monoclinic HfO2 [P21/c], Tc on Hf's site, net spin 1 μB at charge +2 and 2 μB at charge +1
functional: HISS + one-dimensional multiphonon theory with HSE06 coupling
remark: the host also self-traps holes; such values missed their lab check badly, and real capture can be far faster
direct NMP hole capture cross section, 300 K, charge state +1: 1.2e-18 cm²